Computed values

Compound & Space group & System & Method & Remark & Result \\
\hline
4H-SiC & P63mc & B on C's site next to P on Si's site, 4H polytype, charge 0, on the C site with 4 Si at 1.89 Å and the Si site with 4 C at 1.88 to 1.89 Å, atom: B with 1 P at 1.85 Å and 3 Si at 1.94 Å, part of the defect & r2SCAN ΔSCF & such values missed their lab check, which had only other elements & B 1s BE shift referenced to the boron-on-silicon defect with charge -1 -2.79 eV; B 1s initial-state CLS vs. B_Si (q = -1) -2.62 eV; B 1s XPS shift due to final-state effects (referenced to boron substituting for silicon in the -1 charge state) -0.17 eV \\
gallium nitride (GaN) & - & vacancy–B defect pair (V_Ga–B_Ga), charge -3, atom: B with 4 N at 1.50 to 1.72 Å, part of the defect & HSE06 ΔSCF on r2SCAN geometries & such values missed their lab check, which had only other elements & B 1s BE shift referenced to the boron-on-gallium defect with charge 0 -1.49 eV \\
beta-silicon nitride & - & Si–B defect pair (Si_N–B_Si), charge +2, on the N site with 3 Si at 1.73 Å, atom: B with 3 N at 1.44 to 1.58 Å, part of the defect & PBEsol ΔSCF on r2SCAN geometries & such values missed their lab check, which had only other elements & B 1s BE shift referenced to the boron-on-silicon defect with charge -1 1.76 eV \\
α-quartz SiO2 & P3221 & B on Si's site next to P on Si's site, charge 0, atom: B with 3 O at 1.37 to 1.38 Å, part of the defect & HSE06 ΔSCF on r2SCAN geometries & such values missed their lab check, which had only other elements & B 1s BE shift referenced to the boron-on-silicon defect with charge -1 1.45 eV \\
boron nitride (BN) & F-43m & Si incorporated on the B sublattice (Si_B), charge -1, atom: B with 3 N at 1.52 to 1.57 Å, 1 B at 1.80 Å and 1 Si at 2.07 Å, 2.1 Å from the defect & PBEsol ΔSCF on r2SCAN geometries & such values missed their lab check, which had only other elements & change in boron 1s binding energy from its perfect-crystal value -1.57 eV \\
uncovered (111) face of iridium & - & B atom (in B2H3; bonded to 2 H and B, and to 2 Ir of the surface; one of 2 alike) of reacted B2H6 (split into B2H3 (on Ir) and 3 × H (on Ir)), surface coverage 0.98 nm⁻² & RPBE ΔSCF on r2SCAN+rVV10 geometries & not checked against measurements; other products may be lower & B 1s CLS (reference: B bonded to 4 H and B in B2H6 gas, adsorbate-free surface WF added) -2.75 eV \\